Within WC, a vanadium-for-hafnium substitution in TiHfS4 (Cmmm) (1 in 4) (remark: doubtful: the moment doesn't fit the electron count, so bands are partly filled on this k-mesh) is found to have a net spin magnetization integrated over the cell of 0.630 μB and a highest spin moment of any atom of 0.589 μB.
F substituting for O (site 1 of 2) in HfZrSi2O8 (I-4) (1 in 16) was studied in DFT-r2SCAN, where its net spin magnetization integrated over the cell equals 1 μB and its highest spin moment of any atom equals 0.333 μB.
N substituting for O (3-fold site) in NaBiTi2O6 (C2/m) (1 in 18) was studied in PBE+U, where its net spin magnetization integrated over the cell equals 0.998 μB and its highest spin moment of any atom equals 0.312 μB.
The point defect W(Te)^0 (site 1 of 4) in MoWSeSTe2 (P3m1) (36-atom cell) was studied in rev-vdW-DF2 (remark: doubtful: the moment doesn't fit the electron count, so bands are partly filled on this k-mesh), where its net spin magnetization integrated over the cell equals 1.585 μB and its highest spin moment of any atom equals 0.651 μB.
A neutral Se vacancy (site 3 of 4) in MnBi2Se4 (P-1) (28-atom cell) was studied in DFT-r2SCAN (remark: not the ground state), where its net spin magnetization integrated over the cell equals 20 μB and its highest spin moment of any atom equals 4.282 μB.
The point defect V(Cd)^0 in ZnCdSe2 (Pmc2_1) (32-atom cell) was studied in revPBE (remark: doubtful: the moment doesn't fit the electron count, so bands are partly filled on this k-mesh), where its net spin magnetization integrated over the cell equals 1.246 μB and its highest spin moment of any atom equals 0.110 μB.
A vanadium-for-titanium substitution in ZrTiO4 (zirconium titanate) (Pmma) (1 in 8) was studied in DFT-r2SCAN, where its net spin magnetization integrated over the cell equals 1 μB and its highest spin moment of any atom equals 0.781 μB.
Within DFT-PBE, the point defect V(In)^0 (site 2 of 2) in a sheet of In2BiSbTe6 (20-atom cell) (remark: doubtful: the moment doesn't fit the electron count, so bands are partly filled on this k-mesh) is found to have a net spin magnetization integrated over the cell of 0.534 μB and a highest spin moment of any atom of 0.025 μB.
Br substituting for S (site 2 of 2) in In2SeS (R3m) (1 in 8) was studied in PBE+D3(BJ) (remark: doubtful: the moment doesn't fit the electron count, so bands are partly filled on this k-mesh), where its net spin magnetization integrated over the cell equals 0.557 μB and its highest spin moment of any atom equals 0.040 μB.
The point defect In(Ge) in GeSiO4 (C222_1) (1 in 4) was studied in PBE+D3(BJ), where its net spin magnetization integrated over the cell equals 1 μB and its highest spin moment of any atom equals 0.146 μB.
The point defect Bi(Cd) in VNbZnCdO7 (P1) (1 in 4) was studied in DFT-PBE, where its net spin magnetization integrated over the cell equals 1 μB and its highest spin moment of any atom equals 0.279 μB.
The point defect V(Li)^0 (6-fold site) in Li4NI (R-3m) (24-atom cell) was studied in DFT-PBEsol (remark: doubtful), where its net spin magnetization integrated over the cell equals 1 μB.
Within RPBE, the point defect Bi(S) (site 2 of 2) in SrBaS2O6 (Pm) (25% Bi) (remark: doubtful) is found to have a net spin magnetization integrated over the cell of 0.331 μB and a highest spin moment of any atom of 0.039 μB.
Within DFT-PBE, the point defect Sn(Ga) in GaIn5P5Sb (P3m1) (1 in 4) (remark: doubtful: the moment doesn't fit the electron count, so bands are partly filled on this k-mesh) is found to have a net spin magnetization integrated over the cell of 0.515 μB and a highest spin moment of any atom of 0.078 μB.
Within DFT-PBEsol, Ru substituting for Ta in ferroelectric LiTaO3 (R3c) (1 in 8) is found to have a net spin magnetization integrated over the cell of 3 μB.
Within DFT (LDA), the point defect V(Sn)^0 in MgSnN2 (magnesium tin nitride) (R3m) (64-atom cell) is found to have a net spin magnetization integrated over the cell of 3.999 μB and a highest spin moment of any atom of 1.025 μB.
The point defect Te(Cu)^0 in Cu2Na2TeO6 (C2/m) (33-atom cell) was studied in DFT-PBE (remark: doubtful: the moment doesn't fit the electron count, so bands are partly filled on this k-mesh), where its net spin magnetization integrated over the cell equals 0.603 μB and its highest spin moment of any atom equals 0.503 μB.
Ga substituting for Zn (site 2 of 2) in 4H-ZnS (P63mc) (under +1.6% of biaxial strain in the (0001) plane, 1 in 16) was studied in DFT (LDA) (remark: doubtful: the moment doesn't fit the electron count, so bands are partly filled on this k-mesh), where its net spin magnetization integrated over the cell equals 0.636 μB and its highest spin moment of any atom equals 0.264 μB.
The point defect V(Be)^0 (site 3 of 3) in Be3Cd3S5Se (P3m1) (36-atom cell) was studied in WC (remark: doubtful: the moment doesn't fit the electron count, so bands are partly filled on this k-mesh), where its net spin magnetization integrated over the cell equals 1.699 μB and its highest spin moment of any atom equals 0.255 μB.
The point defect Cl(O) (next to 2 P) in ZrP2O7 (zirconium diphosphate) (Pa-3) (1 in 28) was studied in DFT-PBE, where its net spin magnetization integrated over the cell equals 1 μB and its highest spin moment of any atom equals 0.236 μB.
Within rVV10, the point defect Br(S) (site 2 of 4) in MoWSe2S2 (P3m1) (1 in 12) (remark: doubtful) is found to have a net spin magnetization integrated over the cell of 0.375 μB and a highest spin moment of any atom of 0.069 μB.
Within revTPSS, the point defect Ca(Na) in elpasolite cesium sodium lanthanum chloride (Fm-3m) (1 in 4) (remark: doubtful: the moment doesn't fit the electron count, so bands are partly filled on this k-mesh) is found to have a net spin magnetization integrated over the cell of 0.502 μB and a highest spin moment of any atom of 0.066 μB.
Within PBE+D3, the point defect C(N) (site 1 of 6) in Ga5InN6 (Cm) (1 in 18) is found to have a net spin magnetization integrated over the cell of 1 μB and a highest spin moment of any atom of 0.513 μB.
The point defect As(Si) in PtTiSi (Pnma) (25% As) was studied in mBJ (remark: doubtful: the moment doesn't fit the electron count, so bands are partly filled on this k-mesh), where its net spin magnetization integrated over the cell equals 0.533 μB and its highest spin moment of any atom equals 0.115 μB.
Within DFT-r2SCAN, the point defect Te(Cl) in CrSr2O4Cl (Pbcm) (1 in 4) is found to have a net spin magnetization integrated over the cell of 3 μB and a highest spin moment of any atom of 0.676 μB.
Within DFT-PBEsol, the point defect V(Si)^0 (site 2 of 3) in Zn4Si3GeN8 (P1) (32-atom cell) (remark: doubtful: the moment doesn't fit the electron count, so bands are partly filled on this k-mesh) is found to have a net spin magnetization integrated over the cell of 2.803 μB and a highest spin moment of any atom of 0.478 μB.
Within DFT-PBEsol, the point defect Li(i)^0 in Nb2LiNaO6 (R3) (40-atom cell) is found to have a net spin magnetization integrated over the cell of 0.998 μB and a highest spin moment of any atom of 0.351 μB.
A neutral Zn vacancy (site 1 of 2) in Mg3CdZn2O6 (P3m1) (36-atom cell) was studied in PBE+D3 (remark: doubtful: the moment doesn't fit the electron count, so bands are partly filled on this k-mesh), where its net spin magnetization integrated over the cell equals 1.74 μB and its highest spin moment of any atom equals 0.208 μB.
Within DFT-PBE, the point defect Nb(Zr) (site 1 of 2) in TiZr2SiO8 (I-4m2) (1 in 6) (remark: doubtful) is found to have a net spin magnetization integrated over the cell of 0.999 μB.
Within DFT-r2SCAN, the point defect Cr(i)^0 in CrF3 (chromium trifluoride) (R-3c) (32-atom cell) is found to have a net spin magnetization integrated over the cell of 30 μB.
The point defect Li(Mg) (site 3 of 5) in ZnMg7O8 (P2/m) (14.3% Li) was studied in PBEsol0, where its net spin magnetization integrated over the cell equals 1 μB and its highest spin moment of any atom equals 0.207 μB.
The point defect V(Mg)^0 in ZnCd2MgS4 (P3m1) (32-atom cell) was studied in DFT-PBE (remark: doubtful: the moment doesn't fit the electron count, so bands are partly filled on this k-mesh), where its net spin magnetization integrated over the cell equals 1.597 μB and its highest spin moment of any atom equals 0.189 μB.